Simulation summary

* a-SiO2, surface OH number density = 4.1 per nm², etch step (*O)3Si(OH) + HCl(g) → (*O)2SiCl(OH) + *OH (HCl breaking the Si-O back bond), at a site where one Si atom starts bonded to O at 1.60, O at 1.63, O at 1.64, O at 1.64 Å, 1.45 nm² cell: transition-state theory on ωB97M-V//r2SCAN+rVV10 (remark: r2SCAN+rVV10 missed its lab check on barriers; one patch of a glass that a learned potential made; one site of one small amorphous model; the surface is metastable, as it has a lower form) log10 of the reaction rate per free site (s⁻¹) from the gas at 1 Torr and 25 °C -17.3, log10 of the reaction rate per free site (s⁻¹) from the gas at 1 Torr and 250 °C -8.9, log10 of the reaction rate per free site (s⁻¹) from the gas at 1 Torr and 600 °C -4.4, log10 k (k in s⁻¹) at 25 °C, starting from the adsorbed state -12.9, log10 k (k in s⁻¹) at 250 °C, starting from the adsorbed state -2.4, log10 k (k in s⁻¹) at 600 °C, starting from the adsorbed state 3.2
* Si(001)-(2×1)-Cl surface, reaction GeH4(g) + Cl* → GeH3* + HCl(g) (exchange with a surface group; the two bonds swap partners) at a surface Si atom, 2.36 nm² cell: transition-state theory on rev-vdW-DF2//r2SCAN+rVV10 (remark: not checked against measurements) log10 of the reaction rate per free site in s⁻¹ from the gas at 1 Torr and 400 °C -9.2, log10 of the reaction rate per free site in s⁻¹ from the gas at 1 Torr and 600 °C -6.3, log10 of the reaction rate per free site in s⁻¹ from the gas at 1 Torr and 800 °C -4.4, log10 of the reaction rate per free site in s⁻¹ from the gas at 1 Torr and 1000 °C -3.2